{"compound": "CsGaTe2", "space_group": "C2/c, #15", "method": "a fit to the RPA's screening (on r2SCAN's bands)", "inverse range of the screening [Å⁻¹]": 1.11}